First-principles data

Crystal  Case  Theory  Lowest Wiberg bond order from W to the ligand's alcohol O  Highest Wiberg bond order from W to the ligand's alcohol O  Lowest Wiberg bond order from W to oxo  Highest Wiberg bond order from W to oxo  Wiberg bond order from W to water
[WO3(C2H4O2)(H2O)]²⁻ dissolved in water  distorted octahedral, singlet, ligand bound by 2 alcohol O; ligand, in any protonation state: ethylene glycol  ωB97M-V/SMD//B3LYP-D4 with no outer waters  0.51  0.53  1.33  1.44  0.09